Computed values

[DFT (PBEsol)] titanium nitride in Fm-3m, cubic, (332) surface plane, bulk-terminated steps on Ti-terminated (111) terraces, most stable edge termination in PBEsol at chemical potentials midway between the elemental limits, lowest-coordinated atom Ti (CN = 3), N excess of 0.67 per step period versus bulk plus terraces (remark: not checked against measurements): γ_surf (chemical potentials midway between the pure elements' limits) = 3.62 J/m²
[HSE06 on r2SCAN+rVV10 geometries] freestanding ZrO2 membrane with (010) faces and 6 cation layers, derived from the monoclinic P21/c polymorph, replacement of 3 O by 2 N at an areal density of 1 per 27 Å² on each face (remark: not checked against measurements): γ_surf (mean of both faces, relative to the crystal and free NH3 and H2O at 0 K) = 4.55 J/m², E_form referenced to monoclinic P21/c bulk and free molecular NH3 and H2O at 0 K = 1268.2 meV per cation, ΔE per 3 O → 2 N substitution (vs. bare film, NH3 in, H2O out, negative if favorable) = 5.441 eV, ionisation potential shift relative to the clean slab (measured from the bulk valence band maximum, averaged over the two faces) = -2.13 eV
[HSE06 on r2SCAN+rVV10 geometries] a free-standing (111) film of 3 cation layers cut from monoclinic (P21/c) HfO2, with 4 × (O replaced by 2 F) on each face per 49 Å² cell (remark: not checked against measurements): γ_surf (mean of both faces, relative to the crystal and free HF and H2O at 0 K) = -0.69 J/m², E_form referenced to monoclinic P21/c bulk and free molecular HF and H2O at 0 K = -350.8 meV per cation, ΔE_rxn per O exchanged for 2 F (clean-slab reference, HF consumed, H2O formed, negative if favored) = -1.535 eV, ionisation potential shift relative to the clean slab (measured from the bulk valence band maximum, averaged over the two faces) = 2.85 eV
[r2SCAN on r2SCAN+rVV10 geometries] free-standing Hf0.5Zr0.5O2 slab (parent phase: non-polar orthorhombic Pbcn, orientation: (100), cation layers: 6), indexed using lattice parameters 4.9, 5.7 and 5.2 Å, Hf planes alternating with Zr planes, 1 exchange(s) of type O → 2 F per 30 Å² on each of the two surfaces (remark: not checked against measurements): γ_surf (mean of both faces, relative to the crystal and free HF and H2O at 0 K) = 0.43 J/m², E_form referenced to monoclinic P21/c bulk and free molecular HF and H2O at 0 K = 241.6 meV per cation, bulk energy of the parent phase with respect to monoclinic P21/c bulk = 107.4 meV per cation, absolute vacuum-level difference between the two surfaces = 0.00 eV